DFT results

r²SCAN+rVV10 gives an F atom (bonded to Ti of the surface; accepting an H bond from O) of reacted ClF3 (split into Cl (on Ti), 2 × F (on Ti) and HF (with H from the slab, with no bond to the surface)) on O/TiN(111) (1 ML in bulk-continuation N sites, 1/3 of the O present as OH) (coverage 1.08 per nm²) (remark: an idealized termination; other products may be lower) a bond length F-Ti (to the surface) of 1.79 Å, a hydrogen-bond length from H to its acceptor (accepted from O) of 1.80 Å and a height above the adsorbate-free surface's top heavy atom of 2.0 Å.